We ran RPBE on rescaled r2SCAN geometries on He bound to the Al vacancy in CuAl2 (I4/mcm) (He next to 9 Al and 4 Cu, including the vacancy's formation, He taken from He gas, removed Al referred to the pure element) (remark: not checked against measurements) and found that its solution energy (without zero-point energy) is 2.20 eV and its solution energy (with zero-point energy from r2SCAN) is 2.27 eV.

We ran r²SCAN on Na on Ti's site in Ti5Si3 (P63/mcm) (the lowest of the inequivalent sites) (remark: not checked against measurements) and found that its solution energy (against bulk Na and bulk Ti) is 2.92 eV.

We ran DD-PBE0 on r2SCAN geometries on one excess In atom in hydrogenated a-Si with 10% H (charge +3, Fermi level at mid-gap, mean over cells' lowest sites) (remark: not checked against measurements; a learned potential made the glass; an electronic state is unsure; charge or spin leaves the guest in some cells) and found that its solution energy (against a free In atom) is -0.54 eV.

When an extra Mo atom in amorphous HfSiO4 (charge +3, Fermi level at mid-gap, mean over cells' lowest sites) is calculated with PBEsol on r2SCAN geometries (remark: not checked against measurements; a learned potential made the glass), the solution energy (against bulk Mo) is 2.84 eV and the solution energy (against a free Mo atom) is -4.27 eV.

When one H2 molecule in sp²-bonded a-BN (at one cell's lowest site, centred 2.99 Å from the nearest atom of the undisturbed glass, closest contact H to B 2.95 Å) is calculated with r2SCAN on r2SCAN+rVV10 geometries (remark: not checked against measurements; the glass is a bond-switching model; for the intact gas, which may also react with the glass), the solution energy (from the free gas, negative if bound) is -0.08 eV.

We ran rev-vdW-DF2 on r2SCAN+rVV10 geometries on one Ne atom in SiO2 (amorphous) (at one cell's lowest site, centred 3.02 Å from the nearest atom of the undisturbed glass, closest contact Ne to O 3.04 Å) (remark: not checked against measurements; a learned potential made the glass) and found that its solution energy (from the free gas, negative if bound) is -0.11 eV.

We ran RPBE on r2SCAN geometries on nickel-site rhodium (RhNi) in NiAl (Pm-3m) (remark: not checked against measurements) and found that its solution energy (against bulk Rh and bulk Ni) is -0.63 eV.

When aluminum-site tin (SnAl) in RuAl (Pm-3m) is calculated with optB86b-vdW on r2SCAN geometries (remark: not checked against measurements), the solution energy (against bulk Sn and bulk Al) is 1.27 eV.